At the rev-vdW-DF2 level, the BHN(CH3)2/Mo(110) adsorption system shows a q_Bader(ads) of -0.60 e, a work function shift on adsorption at 1 adsorbate per 1.12 nm² of -0.71 eV and a highest adsorbate normal-mode frequency (harmonic approximation) of 2995 cm-1.
At the rev-vdW-DF2 level, cyclo-C(CC)CCCHCHCH adsorbed on Ru(10-15) shows a q_Bader(ads) of -1.49 e, a work function shift on adsorption at 1 adsorbate per 1.35 nm² of -0.35 eV and a highest adsorbate normal-mode frequency (harmonic approximation) of 3083 cm-1.